When a free-standing 0.43 nm thick (10-11) film of TaSi2 (P6222) (11 atomic layers, both faces Si-terminated and cut 0.67 Å above the next Si layer) is calculated with r²SCAN (remark: this method missed its lab check on elements' work functions; magnetic here, unlike the bulk, perhaps spuriously), the Φ is 4.98 eV.